With r2SCAN, we obtain for an O atom (bonded to 1 In and 2 Ga; 3.21 Å from the defect) at an O vacancy holding one H (charge +1; as H on metal; the missing O was bonded to 3 In; nearest metals In at 2.0 Å, In at 2.1 Å, In at 2.5 Å, Ga at 3.2 Å and In at 3.5 Å) in amorphous In-Ga mixed oxide with a molar In-to-Ga ratio of 1:1 (remark: such values missed their lab check; a learned potential made the glass) a ¹⁷O quadrupole coupling constant (C_Q) of 6.57 MHz and a η (EFG) of 0.41.

Calculations on the reaction O-H* + AlMe2(OiPr) → O-AlMe(OiPr)* + CH4 (AlMe2(OiPr) = isopropoxodimethylaluminium) at a full inhibitor layer of aniline (bound by aniline + OH* → C6H6N* + H2O; 4.5 per nm²) on amorphous Al₂O₃ film surface with an areal OH density of 7.2/nm² (1.11 nm² cell) with rev-vdW-DF2//r²SCAN+rVV10 (remark: not checked against measurements; one patch of a glass that a learned potential made; the slab has a lower form) yield an energy of the transition state with respect to the separated reactants of 0.98 eV, an energy barrier with respect to the adsorbed state of 1.45 eV, a transition-state destabilization by the inhibitor (positive if raised), inhibited minus uninhibited surface at their respective best sites of 2.58 eV and a net reaction energy with reactants and products at infinite separation of -0.90 eV.

With CCSD(T)//ωB97X-D3(BJ), we obtain for gas-phase OH⁺ formation via e⁻ + H₃PO₄ → PO(OH)₂ + OH⁺ + 2e⁻ (parent molecule: phosphoric acid) (remark: not checked against measurements) a 0 K thermochemical limit for the reaction of 18.13 eV.

With ωB97M-V/C-PCM//B3LYP-D4, we obtain for the aqueous reaction Si(NH2)3(OSiF3) + H2O → Si(OH)(NH2)3 + SiF3(OH) (undissociated molecules at 1 mol/L in pure water, no explicit solvent) (remark: checked against only a few measurements) a free-energy change ΔG from reactants to products at 25 °C of 10.2 kJ mol⁻¹.

With HSE06 on r²SCAN geometries, we obtain for an O atom (bonded to 4 Ga; to 3 Ga without the defect; 2.99 Å from the defect) at an O vacancy (charge 0; the missing O was bonded to 3 Ga; nearest metals Ga at 1.4 Å, Ga at 1.5 Å, Ga at 2.3 Å, Ga at 3.2 Å and Ga at 3.6 Å) in glassy Ga₂O₃ (remark: such values missed their lab check; a learned potential made the glass) a ¹⁷O quadrupole coupling constant (C_Q) of -3.29 MHz.

With LAK + Boltzmann transport with a constant mean free path, we obtain for α′-Ag₃In (Pm3̄m, #221) (r2SCAN structure) (remark: the same calculation in r2SCAN missed its lab check) an apparent carrier concentration from the magnitude of the mean Hall coefficient at 295 K of 118 ×10²² cm⁻³ and a Hall mobility at 295 K normalized to a 1 nm mean free path of 0.0578 cm2/V·s.

With r²SCAN + harmonic transition-state theory, we obtain for a Si dangling bond (backed by two N and one O) near the interface of SiO2 on Si3N4 (0.7 Å into the amorphous Si3N4 from interface 2, total charge 0, reaction: Si-H → bare Si + H on a nearby anion) (remark: one path at one site in one model; more than one step, with one saddle converged; only H's modes are counted; no tunnelling; not checked against measurements) a KIE (kH/kD) of the forward reaction at 125 °C of 2.3, a KIE (kH/kD) of the forward reaction at 400 °C of 1.8, a factor by which the reverse reaction is faster with hydrogen than with deuterium at 125 °C of 3.9 and a factor by which the reverse reaction is faster with hydrogen than with deuterium at 400 °C of 2.4.

Calculations on the GeCl₃ + F⁻ channel of DEA to gaseous GeFCl₃ with r²SCAN-D4//ωB97X-D3(BJ) (remark: not checked against measurements) yield a 0 K thermochemical limit for the reaction of 1.70 eV.

Calculations on Ti-site co-substituted SrTiO₃ perovskite (1 Y + 1 Nb, 4-f.u. cell) (lowest arrangement found, stress-free, space group P1) with DD-PBE0 on r²SCAN+rVV10 geometries (remark: not checked against measurements) yield a theoretical bandgap of 4.54 eV.

Calculations on the (Y_Zr–Hᵢ) defect complex in HZO (HfZrO₄) (Pc, #7) (polar orthorhombic phase, Hf and Zr in alternate (001) planes, charge 0, C1 symmetry, local vibrational mode: the 3rd highest of 3, a bend or wag of H across its bond to O) with r2SCAN (remark: may lie within the host's longitudinal optical band) yield a ν_harm of 830 1/cm and a harmonic frequency ω with an O atom 0.97 Å away from the defect's H labeled as ¹⁸O instead of ¹⁶O of 828 1/cm.

With r2SCAN, we obtain for an O vacancy with added N near the interface of amorphous SiO2 on amorphous InGaZnO4 (model 2) (3.2 Å into the amorphous InGaZnO4 from interface 1) (remark: one site in one model; not checked against measurements) a binding energy Eb referenced to an isolated N atom, positive for a bound state, with the defect charge unchanged at +1 of 3.74 eV, a binding energy Eb referenced to an isolated N atom, positive for a bound state, with the defect charge unchanged at 0 of 4.43 eV and a binding energy Eb referenced to an isolated N atom, positive for a bound state, for the Fermi level at the conduction band minimum of amorphous InGaZnO₄ of 5.68 eV.

Calculations on substitutional As on Si sites at the (111) twin boundary of MnP-type NiSi (one solute atom per 1.14 nm²) with RPBE (remark: not checked against measurements) yield a segregation energy at the most stable site, relative to a substitutional site in bulk NiSi (negative = favorable segregation) of -0.25 eV.

With ωB97M-V//ωB97X-D3(BJ), we obtain for the gas-phase dissociation GaCl3(OMe2)⁻ (in loosely held pieces) → GaCl2(OMe2) + Cl⁻ (remark: not checked against measurements) a dissociation energy (T = 0 K) of 1.97 eV.

With ωB97M-V/C-PCM//B3LYP-D4, we obtain for the aqueous cleavage of the In-O bond of In(OH)2(H2O)-OZn(OH)(H2O)2 (a cluster model of an oxide of In, Ga, Zn or Sn, such as IGZO or ITO) by H3PO4 (3 further explicit waters, etchant at 1 mol/L, a path on which the metal first binds the new group) (remark: this method missed its lab check; the metal has fewer neighbors than in many solids, so may react far more easily than its film; the metal may hold too few waters; ωB97M-V's barriers on metals are below measured ones; forms with a further bridge, which can be much lower, were left out) a ΔG‡(25 °C, largest rise from reactants or any earlier minimum) of 39.0 kJ mol⁻¹ and a log10 of the pseudo-first-order Eyring rate constant per bond in s⁻¹ at 25 °C and 1 mol/L etchant of 6.0.

Calculations on the gas-phase ligand exchange Al(CH3CH(CH3)O)(CH3)2 + SiH3N(CH3)2 → Al(N(CH3)2)(CH3)2 + SiH3OCH(CH3)2 with collision-limit rate theory on ωB97M-V//ωB97X-D3(BJ) (remark: not checked against measurements; no saddle was found, and the real rate may be far lower) yield a log₁₀ of the upper-bound fraction of reactive collisions at 100 °C (infinite-pressure limit) of -1.7, a log₁₀ of the upper-bound fraction of reactive collisions at 200 °C (infinite-pressure limit) of -1.5, a log₁₀ of the upper-bound fraction of reactive collisions at 300 °C (infinite-pressure limit) of -1.3 and a log₁₀ of the upper-bound fraction of reactive collisions at 400 °C (infinite-pressure limit) of -1.2.

Calculations on rutile TiO2 with 2 Sc for Ti and 1 O vacancy in 8 formula units (lowest arrangement found, stress-free, space group Imm2, the ideal rutile cell's axes a ≤ b, single domain at 0 K and fixed strain) with PBEsol (remark: the same calculation in r2SCAN+rVV10 missed its lab check; undoped rutile TiO2 comes out much too soft) yield an average static dielectric constant of 40.0, a static dielectric tensor component εaa of 39.3, a static κ along the b axis of 39.3 and a static relative permittivity along the c axis of 41.3.